First-principles data

a-HfO2 with an OH site density of 6.7 sites/nm², reaction OH* + OctSH → C8H17S* + H2O (OctSH = 1-octanethiol), 2.39 nm² surface unit cell
functional: optB88-vdW//r2SCAN+rVV10
remark: not checked against measurements; one patch of a glass that a learned potential made
ΔE_rxn (separated reactants → adsorbed products): -1.25 eV
reaction energy from the separated reactants to the separated products: -0.33 eV
overall reaction energy, separated reactants to separated products (annealed surface): -0.56 eV
energy of desorption of the volatile product: 0.92 eV

Si0.5Ge0.5(100) whose mixed Si-Ge dimers bear OH on Si and H on Ge, on alternating sides of the row, reaction Ru(EtCp)2 → Ru(EtCp)* + EtCp* (with further changes of bonds, opening one of the surface's Si-Ge bonds; Ru(EtCp)2 = bis(ethylcyclopentadienyl)ruthenium), 1.22 nm² surface unit cell
functional: r2SCAN+rVV10
remark: not checked against measurements; one random arrangement of the alloy
ΔE_rxn (separated reactants → adsorbed products): 0.93 eV

α-cristobalite SiO2(101) with 4.9 single silanols per nm², reaction O-H* + Ru(PhEt)(Et-chd) → O-Ru(PhEt)(Et-chd·H)* (Ru(PhEt)(Et-chd) = (1-ethyl-1,4-cyclohexadiene)(ethylbenzene)ruthenium), 1.63 nm² cell
functional: optB88-vdW//r2SCAN+rVV10
remark: not checked against measurements
ΔE_rxn (separated reactants → adsorbed products): -0.80 eV

clean Cu(110) surface, reaction MoO2Cl2 → MoO2Cl* + Cl* at a full inhibitor layer of (dimethylamino)trimethylsilane (bound by SiMe3(NMe2) → SiC5H14N* + ½ H2; 1.9 per nm²), less one molecule per cell,, 1.08 nm² surface unit cell
functional: r2SCAN+rVV10
remark: not checked against measurements
ΔE_rxn (separated reactants → adsorbed products): -3.25 eV

hydroxylated m-ZrO2(-111) with 4.5 bridging OH/nm², reaction O-H* + MoO2(acac)2 → O-MoO(OH)(acac)2* (MoO2(acac)2 = bis(acetylacetonato)dioxomolybdenum), 1.33 nm² surface unit cell
functional: rev-vdW-DF2//r2SCAN+rVV10
remark: not checked against measurements; other bonds change too
ΔE_rxn (separated reactants → adsorbed products, surface annealed): -1.69 eV

clean W(110) surface, reaction C11H26NSi* + H2 → C11H27NSi + H* at a full inhibitor layer of (dimethylamino)dimethyl(octyl)silane (bound by SiMe2(nOct)(NMe2) → SiC11H26N* + CH3*; 1.3 per nm²), 1.48 nm² surface unit cell
functional: optB88-vdW//r2SCAN+rVV10
remark: r2SCAN+rVV10 missed its lab check on layers' densities and losses; the reference surface relaxed to a lower form
ΔE_rxn (separated reactants → adsorbed products): 0.34 eV
reaction energy from the separated reactants to the separated products: 2.19 eV
energy of desorption of the volatile product: 1.85 eV

amorphous WO3 with 4.1 OH/nm² (model of the native oxide on W), reaction O-[C5H13O2Si]* + MoO2Cl2 → O-MoOCl2(O[C5H13O2Si])* at a full inhibitor layer of trimethoxy(propyl)silane (bound by Si(nPr)(OMe)3 + H* → SiC5H13O2* + CH4O; 2.0 per nm²), less one molecule per cell,, 1.46 nm² surface unit cell
functional: r2SCAN+rVV10
remark: not checked against measurements; one patch of a glass that a learned potential made
ΔE_rxn (separated reactants → adsorbed products): -0.17 eV

pristine TiN(100), reaction [C6H5N]H* + Si2Cl6 → [C6H5N]Si(SiCl3)Cl2* + HCl at a full inhibitor layer of aniline (bound by aniline → C6H6N* + ½ H2; 4.5 per nm²), less one molecule per cell,, 1.78 nm² surface unit cell
functional: optB88-vdW//r2SCAN+rVV10
remark: not checked against measurements
reaction energy from the separated reactants to the separated products: 1.04 eV

H-terminated Si(110) (one H per top-layer Si atom), reaction Si-H* + HfCl4 → Si-HfCl3* + HCl, 1.25 nm² surface unit cell
functional: ωB97M-V//r2SCAN+rVV10
remark: not checked against measurements
ΔE_rxn (separated reactants → adsorbed products): 1.37 eV
reaction energy from the separated reactants to the separated products: 1.58 eV
energy of desorption of the volatile product: 0.20 eV

a-Al2O3 with an OH site density of 7.2 sites/nm², reaction SiCl4 → SiCl3* + Cl* (with one of the surface's OH pulled off it and onto the Si in the product's settled form, so that the unit has no bond to the surface), 1.11 nm² surface unit cell
functional: ωB97M-V//r2SCAN+rVV10
remark: not checked against measurements; a product has no bond to the surface, and might desorb; one patch of a glass that a learned potential made; other bonds change too; the slab has a lower form
ΔE_rxn (separated reactants → adsorbed products, surface annealed): -1.26 eV

Cu2O(100) with 5.6 bridging OH per nm² (a model of copper's native oxide), reaction Ru(EtCp)2 → C14H17Ru* + H* (by C-H scission, and then H2O leaves to the gas; Ru(EtCp)2 = bis(ethylcyclopentadienyl)ruthenium) at a full inhibitor layer of 3-hexyne (bound by hexyne + H* → C6H11*; 2.8 per nm²), 1.43 nm² cell
functional: optB88-vdW//r2SCAN+rVV10
remark: not checked against measurements
ΔE_rxn (separated reactants → adsorbed products): 1.11 eV
reaction energy from the separated reactants to the separated products: 1.10 eV

O-precovered Mo(110) (θ = 0.5 ML, threefold hollows, 2×1 structure), reaction [C2H6N]* + Ru(EtCp)2 → EtCp* + [C2H6N]Ru(EtCp) (Ru(EtCp)2 = bis(ethylcyclopentadienyl)ruthenium) at a full inhibitor layer of (dimethylamino)trimethylsilane (bound by SiMe3(NMe2) → SiC3H9* + C2H6N*; 1.1 per nm²), 1.82 nm² surface unit cell
functional: rev-vdW-DF2//r2SCAN+rVV10
remark: not checked against measurements; a structure isn't fully relaxed
reaction energy from the separated reactants to the separated products: 3.05 eV

clean Ru(0001) surface, reaction [C6H17N2Si]* + HfCp2Me2 → Me* + [C6H17N2Si]Hf(C5H5)2Me* (HfCp2Me2 = bis(cyclopentadienyl)dimethylhafnium) at a full inhibitor layer of bis(dimethylamino)dimethylsilane (bound by SiMe2(NMe2)2 → SiC6H17N2* + ½ H2; 1.9 per nm²), less one molecule per cell,, 1.57 nm² surface unit cell
functional: r2SCAN+rVV10
remark: not checked against measurements
ΔE_rxn (separated reactants → adsorbed products): 0.25 eV

amorphous MoO3 slab with a surface OH density of 4.1 per nm², modeling the native oxide on molybdenum, reaction [C4H9O3P]H* + Ru(EtCp)2 → [C4H9O3P]Ru(EtCp)* + EtCpH (Ru(EtCp)2 = bis(ethylcyclopentadienyl)ruthenium) at a full inhibitor layer of butylphosphonic acid (bound by BuPO3H2 + OH* → PC4H10O3* + H2O; 3.4 per nm²), less one molecule per cell,, 1.46 nm² surface unit cell
functional: rev-vdW-DF2//r2SCAN+rVV10
remark: not checked against measurements; may be too low, as electrons probably enter the slab's coarsely sampled conduction band; one patch of a glass that a learned potential made; the reference layer relaxed to a lower form
ΔE_rxn (separated reactants → adsorbed products): 0.18 eV
reaction energy from the separated reactants to the separated products: 1.85 eV

disordered RuO2 adlayer on Ru(0001) with surface OH coverage of 3.8 per nm² (model of native RuOx on Ru), reaction RuCpEt(CO)2 → Ru(C5H5)Et(CO)* + CO* (RuCpEt(CO)2 = dicarbonyl(cyclopentadienyl)(ethyl)ruthenium), 1.57 nm² surface unit cell
functional: rev-vdW-DF2//r2SCAN+rVV10
remark: not checked against measurements; its electronic state is in doubt; one patch of a glass that a learned potential made
ΔE_rxn (separated reactants → adsorbed products): -0.29 eV

amorphous Si3N4 with 4.3 NH2 and 4.3 NH per nm², carrying the product of N-H* + Ru(cymene)(chd) → N-Ru(cymene)(chd·H)*, reaction Ru(cymene)(chd·H)* + H2 → Ru(chd·H)(H2)* + cymene (with the co-reactant's H-H bond parted), 1.16 nm² surface unit cell
functional: optB88-vdW//r2SCAN+rVV10
remark: not checked against measurements; its edge-sharing tetrahedra may be unusually reactive; one patch of a glass that a learned potential made; the reference surface relaxed to a lower form; the slab has a lower form; the surface rearranged as it relaxed
ΔE_rxn (separated reactants → adsorbed products): -0.51 eV
reaction energy from the separated reactants to the separated products: 0.53 eV
energy of desorption of the volatile product: 1.04 eV